First-principles data

Task: estimate the GGA-PBEsol result for Ba3SrSi6 [Amm2] (remark: doubtful: the cell and its end members may not have kept one structure).
Answer: enthalpy of mixing ΔH_mix from the Cmcm end members Sr2Si3 and Ba2Si3 0.458 meV atom⁻¹